{"compound": "CaYAuGe", "space_group": "F-43m", "system": "Al substituting for Ge, 1 in 8", "method": "r2SCAN", "energy of substitution [eV]": 0.70}
{"compound": "CaGa4O7", "space_group": "C2/c", "system": "C substituting for O (site 1 of 4), 1 in 14", "method": "HSE06", "energy of substitution [eV]": 7.69}
{"compound": "Ga5AlSb6", "space_group": "Pmm2, no. 25", "system": "substitutional Zn impurity at the Ga site (site 2 of 3), sublattice concentration 1/10", "method": "mBEEF", "remark": "doubtful: it includes the strain energy of another functional's geometry", "energy of substitution [eV]": 0.52}
{"compound": "Zr2AgIn", "space_group": "P4/mmm, no. 123", "system": "substitutional Cu impurity at the Ag site, sublattice concentration 1/8", "method": "HSE06", "remark": "doubtful: it includes the strain energy of another functional's geometry", "energy of substitution [eV]": 0.05}